{"compound": "hexagonal AlGa2Zn3", "space_group": "P6_3/mmc", "method": "r²SCAN", "electric field gradient V_zz at Ga [×10²¹ V/m²]": -0.04, "gallium electric field gradient (EFG) asymmetry parameter": 0.00, "Ga NQCC (absolute value) [MHz]": 0.173, "highest ν_NQR(Ga) [MHz]": 0.087, "electric field gradient V_zz at Al [×10²¹ V/m²]": 0.73, "aluminum electric field gradient (EFG) asymmetry parameter": 0.00}
{"compound": "ZnGa2VO6", "space_group": "C2/c", "method": "HSE06", "maximum absolute site-projected moment within V spheres [μ_B]": 0.74}